Computed values

We ran RPBE//r2SCAN+rVV10 on the reaction O-H* + O-Nb(OEt)4* → (O)2Nb(OEt)3* + EtOH (later ligand exchange; following O-H* + Nb(OEt)5 → O-Nb(OEt)4* + EtOH; the grafted Nb is bonded to one O and one OH of the surface) on OH-terminated amorphous SiO2 (4.1 OH nm⁻²) (periodic cell with a 1.45 nm² cross section) (remark: r2SCAN+rVV10 missed its lab check on barriers; one patch of a glass that a learned potential made) and found that its activation energy E_a is 0.37 eV, its reverse barrier from the adsorbed products is 0.79 eV and its overall activation energy (maximum energy increase from any state to any later state, including desorption) is 0.37 eV.